Mg substituting for the Ga of a Ga dangling bond with three N back-bonds near the interface of Si3N4 on the polar faces of GaN, 0.6 Å into the GaN from its (0001) gallium-face interface with Si3N4 (interface 1) by HISS (remark: one site in one model; a hybrid's energy for a metal is a doubtful reference; not checked against measurements) -> passivation reaction energy (negative if exothermic) exchanging atoms with hcp Mg and α-Ga (Fermi level at mid-gap of GaN) -0.77 eV